compound & space group & system & method & remark & result \\
\hline
Ca3BiP & Pnma & at 300 K & r²SCAN+rVV10 & - & κ$_{ph}$ 1.3 W/m·K; isotope-pure lattice thermal conductivity (LTC) 1.3 W/m·K; κ$_L$ at 100 nm grain size 1.1 W/m·K; lattice component of thermal diffusivity 1.0 mm²/s; volumetric heat capacity at constant volume 1.26 MJ/(m³ K); specific-heat-weighted anharmonic phonon linewidth in percent of frequency 3.6 \\
ZrSe2 & R-3m & at 300 K & r²SCAN+rVV10 & - & a-axis κ$_{ph}$ within one 100 nm crystallite 6.2 W/m·K; intragrain lattice thermal conductivity along b for a grain size of 100 nm 6.2 W/m·K; intragranular κ$_{lat}$ along the c axis (grain size 100 nm) 1.1 W/m·K \\
Al$_2$IrRh & Fm$\bar{3}$m, no. 225 & - & PBEsol + spin-orbit coupling & - & highest phonon energy ħω_max 51 meV \\
PtBaTeO$_6$ & P312, no. 149 & - & r2SCAN & - & energy above the ground-state hull 0.0 meV atom⁻¹; cohesive energy E$_c$ 4.56 eV atom⁻¹; volumetric mass density 6.62 g/cc; formation enthalpy with spin-orbit coupling -1.564 eV atom⁻¹ \\
strontium zinc bismuth phosphide Sr₂ZnBiP & No. 11 & - & r²SCAN+rVV10 & - & rms atomic displacement of strontium per Cartesian direction at 298 K 0.116 Å; rms atomic displacement of zinc per Cartesian direction at 298 K 0.120 Å; rms atomic displacement of bismuth per Cartesian direction at 298 K 0.112 Å; rms atomic displacement of phosphorus per Cartesian direction at 298 K 0.106 Å \\
C$_4$H$_6$FN$_3$Zn & I$\bar{4}$2d, no. 122 & - & r²SCAN+rVV10 and r²SCAN & - & position of the strongest Raman peak 3030 cm-1; Raman peak area percent (strongest line) 28; differential Raman cross section per unit volume of the strongest line 140 ×10⁻⁹ per cm per sr; Raman scattering efficiency dS/dΩ summed over all modes 500 ×10⁻⁹ per cm per sr; average electronic contribution to the dielectric constant 2.59 \\
Sb2Te5 & C2/m & - & r²SCAN + spin-orbit coupling & The undoped crystal's own electrons and holes change the coefficient by 10 μV/K or more up to 10¹⁹ per cm³ at 600 K and up to 10¹⁹ at 900 K, and the second set's often at heavier doping and lower temperature too. Those values, of which some even have their sign reversed, hang on the gap, and on giving electrons and holes the same relaxation time. r2SCAN usually makes a gap too narrow. HSE06 gives these bands a gap of 0.49 eV & intrinsic thermopower at 300 K with a scattering rate proportional to the density of states -344 uV/K; intrinsic thermopower at 600 K with a scattering rate proportional to the density of states -205 uV/K; intrinsic thermopower at 900 K with a scattering rate proportional to the density of states -141 uV/K \\
Ta$_2$MnZn$_2$O$_8$ & C2/c, no. 15 & 300 K & r²SCAN+U & - & ω at 50% κ$_{ph}$ accumulation 48 cm-1; ω at 90% κ$_{ph}$ accumulation 170 cm-1 \\
CdI2-type HfS$_2$ & - & free carriers (electrons) & PBEsol on HSE06 bands & The power factor isn't converged with the carriers' mesh of wavevectors & carrier drift mobility (300 K) 31 cm2/V·s; 300 K thermoelectric weighted mobility (μ$_W$) 98 cm2/V·s; diffusion constant at 300 K 0.80 cm²/s; carrier momentum relaxation time τ$_m$ at T = 300 K 12 fs; acoustic phonon contribution to resistivity (to the nearest 5%) 10; 300 K effective mass for conductivity calculations 0.65 m_e \\
cubic antiperovskite Cu$_3$PdN & - & holes & r²SCAN + spin-orbit coupling & The undoped crystal's own electrons and holes change the coefficient by 10 μV/K or more up to 10²⁰ per cm³ at 300 K, up to 10²¹ at 600 K and up to 10²¹ at 900 K, and the second set's often at heavier doping and lower temperature too. Those values, of which some even have their sign reversed, hang on the overlap, and on giving electrons and holes the same relaxation time. r2SCAN can close a real gap. HSE06 gives these bands no gap & Seebeck coefficient at 600 K and a carrier concentration of 1e+18 cm⁻³ 2 uV/K; Seebeck coefficient at 600 K and a carrier concentration of 1e+19 cm⁻³ 4 uV/K; Seebeck coefficient at 600 K and a carrier concentration of 1e+20 cm⁻³ 18 uV/K; Seebeck coefficient at 600 K and a carrier concentration of 1e+21 cm⁻³ 43 uV/K \\
rock-salt InN & - & - & r2SCAN & - & rms atomic displacement of indium per Cartesian direction at 298 K 0.062 Å; rms atomic displacement of nitrogen per Cartesian direction at 298 K 0.074 Å \\
SnCdAsP & R3m, no. 160 & holes & r²SCAN + spin-orbit coupling & The undoped crystal's own electrons and holes change the coefficient by 10 μV/K or more up to 10²⁰ per cm³ at 300 K, up to 10²⁰ at 600 K and up to 10²⁰ at 900 K, and the second set's often at heavier doping and lower temperature too. Those values, of which some even have their sign reversed, hang on the overlap, and on giving electrons and holes the same relaxation time. r2SCAN can close a real gap. HSE06 gives these bands a gap of 0.05 eV & maximum S²σ/τ at 300 K 7.5 ×10¹⁰ W/(m K² s); maximum S²σ/τ at 600 K 21 ×10¹⁰ W/(m K² s); maximum S²σ/τ at 900 K 33 ×10¹⁰ W/(m K² s) \\